Computed values

[DFT-r2SCAN] amorphous InGaZnO4 (cooled at 270 K/ps), Zn atom (bonded to 5 O; 3.72 Å from the defect) at an O vacancy holding one H (charge -1; as H on metal; the missing O was bonded to 2 In and 1 Ga; nearest metals In at 1.8 Å, Ga at 2.1 Å, In at 2.4 Å, In at 3.5 Å and Ga at 3.5 Å) (remark: not checked against measurements; a learned potential made the glass; it may ionize in a larger cell; metals trap two of the electrons, and in HSE06 such forms are almost never as stable as charge +1; without the cell's charged background, about 0.2 eV higher per unit of positive charge; with the core hole its sign may differ): Zn 1s binding energy shift without final-state effects, relative to the Zn average in the defect-free film = -0.05 eV, initial-state zinc 1s core-electron binding energy minus that of the same atom without the defect = -0.31 eV